Computed values

[hybrid DFT (HSE06)] Al4Pd5Ta(110) surface (P4/mmm), d_slab = 4.2 Å (remark: doubtful): work function = 4.5 eV
[HSE12s] CuScSe2(110) surface (C2/m), d_slab = 11.1 Å: ionization energy = 6.0 eV
[DFT (LDA)] Ag2Au2Mg3(0001) surface (R-3m), d_slab = 13.4 Å (remark: doubtful: it includes the strain energy of another functional's geometry): surface energy = 1.4 J/m²
[r²SCAN+SOC] Ga2NiRhSr (I-4m2): density of states within about 0.4 eV of the Fermi level = 0.432 states/eV per atom